DFT results

Crystal, Symmetry, Case, measured, Functional, Result
MnNi7(110) surface, Fm-3m, -, -, r2SCAN meta-GGA, vacuum work function 4.5 eV
La2TaN3, C2/c, -, -, r2SCAN meta-GGA, E_f -1.5 eV per atom
InO9V3, C2/c, -, -, r2SCAN meta-GGA, V/N 17 Å3/atom
P4S7 (phosphorus heptasulfide), P21/c, -, -, HSE06 hybrid DFT, calculated direct band gap 3.46 eV
Ba24Cr7MoO48, Cm, -, -, r2SCAN meta-GGA, total magnetic moment per atom 0.0 Bohr magnetons per atom
AlN2Ti, R-3m, -, -, r2SCAN meta-GGA, density ρ 4.79 g/cm^3; ΔE vs. competing phases 216 meV/atom; cohesive energy per atom 6.03 eV per atom; DOS at E_F 0.32 per eV per atom
Fe3MnTi2(10-10) surface, P63/mmc, -, -, r2SCAN meta-GGA, r²SCAN adsorption energy of H -0.97 eV; r²SCAN adsorption energy of O -3.02 eV; r2SCAN-calculated ΔΔE_ads(H − O) 2.05 eV
orthorhombic Naples yellow, Ima2, -, -, r2SCAN meta-GGA, G 73 GPa; Young's modulus E 185 GPa
CaPtSb, F-43m, -, -, r²SCAN+rVV10, total magnetic moment per atom 0.0 Bohr magnetons per atom
C2K2Pd, P-3m1, -, -, r²SCAN+rVV10, E_f 0.0 eV per atom
Sr23CaSn4O32, Cmmm, -, -, r²SCANh, density ρ 4.92 g/cm^3; ΔE vs. competing phases 35 meV/atom
M'-type lutetium tantalate, -, Na_Lu defect, -, "r²SCAN, against HSE06's band edges", "acceptor ionization energy ΔE_A from the valence band edge 1.12 eV; deepest defect transition level, from the nearer of the VBM and CBM 1.12 eV"
Ru2ScSn, Fm-3m, -, -, r²SCAN+rVV10, incompressibility 191 GPa
BCd36S12Se24, P1, spin polarisation off, -, r²SCAN+rVV10, V/N 27 Å3/atom
LaCoGeN, P4/nmm, -, -, r2SCAN meta-GGA, G 32 GPa; Young's modulus E 81 GPa
fluorite-type copper dialuminide, Fm-3m, -, "CuAl2 (khatyrkite, I4/mcm): density = 4.42 g/cm³ (calculated from X-ray cell, natural crystal with minor Zn)", r2SCAN meta-GGA, density ρ 4.14 g/cm^3; ΔE vs. competing phases -51 meV/atom; cohesive energy per atom 3.90 eV per atom; DOS at E_F 0.27 per eV per atom
Ir5La7, C2/m, -, -, r²SCAN+rVV10, total magnetic moment per atom 0.0 Bohr magnetons per atom
Ga4HMg10, I222, spin polarisation off, -, r2SCAN meta-GGA, V/N 19 Å3/atom
Ag4BeGe2S7, Cc, -, -, "the study of doping limits (r²SCAN, against HSE06's band edges)", n-type doping limit below the conduction band minimum 0.662 eV; p-type Fermi level limit above E_v 0.12 eV
Ge2NiY3Zn3, P-62m, -, -, r2SCAN meta-GGA, V/N 19 Å3/atom
GeTa3, I-4, -, -, DFT-LDA, G 80 GPa; Young's modulus E 215 GPa
Zn3BeSe4, P-43m, Ag on Zn's site, -, the study of a defect in DD-RSH-CAM (in r²SCAN's lattice), depth of the defect donor level below the conduction band edge (DD-RSH-CAM functional) 3.48 eV; acceptor charge transition level (CTL) of the defect above E_V in DD-RSH-CAM 0.83 eV; deepest defect level from the nearest band edge (DD-RSH-CAM) 0.83 eV
BCuS2, I-42d, -, -, r2SCAN meta-GGA, V/N 14 Å3/atom
Ca4Co4O32P8PbSr3, P1, -, -, r²SCAN+U, maximum local moment m_max 2.58 μB; magnetic polarization J 0.00 T; energy by which FM order is favored over the best competing order -2 meV per magnetic atom
Cu2MnTe2, R-3m, -, -, r2SCAN meta-GGA, maximum local moment m_max 4.28 μB; magnetic polarization J 0.00 T; energy by which FM order is favored over the best competing order -38 meV per magnetic atom
Ca4Ti3O10, Pbca, -, -, HSE06 hybrid DFT, calculated electronic band gap 4.1 eV
As2MoO7, P21/c, -, -, r²SCAN+U+rVV10, total magnetic moment per atom 0.0 Bohr magnetons per atom
MnAl2Si, P42/mnm, -, -, r2SCAN meta-GGA, G 90 GPa; Young's modulus E 219 GPa
Al3Pd2Sm, P6/mmm, -, -, r2SCAN meta-GGA, G 68 GPa; Young's modulus E 172 GPa
Na2CeMnO4, P2/m, -, -, r²SCAN+U, maximum local moment m_max 4.26 μB; magnetic polarization J 0.00 T; energy by which FM order is favored over the best competing order -2 meV per magnetic atom
La2MgHfO6, R-3, -, -, HSE06 hybrid DFT, V/N 13 Å3/atom
Al2O7SiSr2, P21, -, -, HSE06 hybrid DFT, V/N 14 Å3/atom